{"formula": "TiNbAl6", "sg": "Cmmm", "xc": "DFT-r2SCAN", "density of states within about 0.4 eV of the Fermi energy [states/eV per atom]": 0.305}